Calculated properties

When a surface Co atom (bonded to 7 Si, and to Si of the adsorbate; 0.5 Å below the adsorbate-free surface's top heavy atom) beside intact adsorbed SiF2 on CoSi2(111) without adsorbates, its outer trilayer consisting of one Co plane between two Si planes (surface coverage 0.91 nm⁻²) is calculated with PBEsol ΔSCF on r²SCAN+rVV10 geometries (remark: its lab check passed, but had no case like this; its calibration, in a metal, may not carry over), the Co 2p3/2 binding energy (referenced to the Fermi level, calibrated to one measured line) is 778.61 eV.
When a surface Co atom (bonded to 9 Co, and to 2 C and Ru of the adsorbate; level with the adsorbate-free surface's top heavy atom) beside the adsorbed product of the step Ru(dmbd)(CO)3 → Ru(dmbd)(CO)2* + CO* (dmbd = 2,3-dimethylbutadiene) on bare Co(0001) (coverage 1.19 per nm²) is calculated with RPBE ΔSCF on r²SCAN+rVV10 geometries (remark: its lab check passed, but had no case like this; its calibration, in a metal, may not carry over; the product may have lower forms; about the mean of a spin-split line), the Co 2p3/2 binding energy (referenced to the Fermi level, calibrated to one measured line) is 778.23 eV.